[DD-PBE0 on HSE06 geometries] wurtzite ZnO, N_O–V_Zn, charge +1, spin 1, about C1 symmetry, nucleus: O with 4 Zn at 1.94 to 1.98 Å, 3.34 Å from the atom with the most spin: Fermi contact hyperfine coupling a_iso of ¹⁷O = -3.75 MHz, axial component of the ¹⁷O hyperfine tensor, (A∥ − A_iso)/2 = -1.34 MHz, C_Q(¹⁷O) = -0.53 MHz, net spin within the atom's Voronoi cell = 0.014 electrons
[rev-vdW-DF2] SF4 on clean TiN(100), coverage 0.86 per nm², reacted: split into SF (on Ti) and 3 × F (on Ti), 3 S-F bonds opened (remark: the same calculation in r2SCAN+rVV10 missed its lab check): adsorption energy with surface reaction, referenced to the gas-phase molecule (exothermic negative) = -7.37 eV
[DFT-HSE06] GeSi3 in P-4m2, La on Ge's site, an ordered alloy (remark: a further charge may be stable; this method missed its lab check): most positive stable charge state = 1 e, minimum stable charge state = -1 e
[ωB97M-V//ωB97X-D3(BJ)] gaseous SiMe(NHMe), name: methyl(methylamido)silicon: proportion of Si 3p character in the vertically ionised molecular orbital = 46 %, proportion of Si 3s character in the vertically ionised molecular orbital = 28 %, proportion of C 2p character in the vertically ionised molecular orbital = 12 %, proportion of H 1s character in the vertically ionised molecular orbital = 6 %, hole-orbital RMS radius (vertical ionisation) = 1.7 Å
[DFT-HSE06] extra H atom at an interstitial site near the amorphous Al2O3/amorphous InGaZn4O7 interface, 3.9 Å into the amorphous InGaZn4O7 from interface 2, bonded to 1 O at charge +1, bonded to 1 In + 1 Zn at charge -1 (remark: one site in one model; a metastable level; its depth differs with its charge; this method missed its lab check; includes rebonding): vertical defect level above the valence band edge of amorphous InGaZn4O7, charge state 0 to -1 = 2.78 eV, Franck-Condon relaxation energy in charge state -1 after the vertical transition from 0 = 1.56 eV, mass-weighted displacement ΔQ between charge states 0 and -1 = 14.7 amu^½ Å
[PBEsol ΔSCF on r2SCAN geometries] rutile (TiO2), V_O defect, charge +2, atom: O with 3 Ti at 1.78 to 1.98 Å, 4.0 Å from the defect (remark: such values missed their lab check): binding-energy shift of the O 1s photoemission peak from its position in the defect-free material = 0.58 eV
[DFT-r2SCAN] amorphous InZnO_x (In/Zn = 1/1), O atom (bonded to 3 In and 2 Zn; to 2 In and 2 Zn without the defect; 3.39 Å from the defect) at an O vacancy holding one H (charge +1; as H on metal; the missing O was bonded to 2 In and 1 Zn; nearest metals In at 2.0 Å, Zn at 2.1 Å, In at 2.2 Å, In at 3.1 Å and Zn at 3.7 Å) (remark: not checked against measurements; a learned potential made the glass; without the cell's charged background, about 0.2 eV higher per unit of positive charge; with the core hole its sign may differ): initial-state O 1s binding energy relative to the average for oxygen in the defect-free film = 0.33 eV, O 1s binding energy shift without final-state effects, relative to the same atom in the absence of the defect = -0.01 eV
[DD-r2SCAN] bixbyite In2O3, V_O defect, net spin 0 μB at charge +2 and 1 μB at charge +1 (remark: from an extrapolated curve; such barriers missed their lab check, and real ones can be far lower): classical electron capture barrier at charge +2 from the configuration coordinate diagram = 0.01 eV, Marcus electron-capture barrier, q = +2 = 0.02 eV
[DFT-r2SCAN] TiSi in Pnma, F migration by the interstitial mechanism, at the highest saddle for diffusion along [010], F next to 1 Si and 2 Ti: shortest F-Si interatomic distance = 1.73 Å, shortest F-Ti interatomic distance = 1.99 Å, distance from F to the nearest ideal Si lattice site = 1.42 Å, fluorine hopping distance = 1.59 Å
[DFT-r2SCAN] non-crystalline InGaZnO4, O atom (of a hydroxyl; neighbours Ga at 1.91 Å (which has 4 O), In at 2.21 Å (6 O); H at 0.974 Å; 0.97 Å from the defect) at interstitial H (charge -1; as a hydroxyl; nearest metals Ga at 2.5 Å, Ga at 2.7 Å, In at 2.7 Å, Zn at 2.7 Å and Ga at 2.8 Å) (remark: not checked against measurements; a learned potential made the glass; it may ionize in a larger cell; metals trap two of the electrons, and in HSE06 such forms are almost never as stable as charge +1; includes a lasting rearrangement of the glass; without the cell's charged background, about 0.2 eV higher per unit of positive charge; with the core hole its sign may differ): initial-state O 1s binding energy relative to the average for oxygen in the defect-free film = 0.93 eV, O 1s binding energy shift without final-state effects, relative to the same atom in the absence of the defect = 0.69 eV
[rev-vdW-DF2] Al(CH3O)Cl surface species on an Al3Ta(110) slab with aluminum termination: net atoms-in-molecules (AIM) charge of the adsorbate = -0.40 e, adsorption-induced work function change at a coverage of one adsorbate per 1.4 nm² = -0.06 eV, top harmonic vibrational frequency of the adsorbed species = 3037 cm^-1
[DFT (LDA)] (Mg, Ta)-codoped w-AlN with Mg on 16.7% and Ta on 8.33% of cation sites, (0001) film at 0% biaxial strain, one quasi-random Al36Mg8Ta4N48 cell, single domain (remark: not checked against measurements): piezoelectric stress constant e33 = 2.00 C/m², piezoelectric stress constant e31 = -0.63 C/m², piezoelectric stress constant e15 = -0.32 C/m², e31,f = -1.51 C/m²